Formula & Theory & Ba-F distance to the leaving ligand in the reactant [Å] & Total Wiberg-Mayer bond order to the leaving ligand & Relaxed force constant of the bond that breaks [N/m] & Bader charge on the leaving ligand in the reactant [e] & Electronic dissociation energy to unrelaxed fragments [kJ/mol] \\
\hline
gas-phase reaction BaF2 → BaF + F & PBE0-D3(BJ) & 2.206 & 0.26 & 183 & -0.82 & 575 \\